Calculated properties

## zinc-blende CdS [F-43m, cubic], K atom occupying a Cd lattice site
DD-RSH-CAM results
nearest-neighbour distance dNN of K (neighbour: S), charge +2: 2.89 angstrom
Δr(K) from the lattice site, q = +2: 1.33 angstrom
nearest-neighbour distance dNN of K (neighbour: S), charge +1: 2.86 angstrom
Δr(K) from the lattice site, q = +1: 1.56 angstrom
nearest-neighbour distance dNN of K (neighbour: S), charge -1: 2.82 angstrom
Δr(K) from the lattice site, q = -1: 0.22 angstrom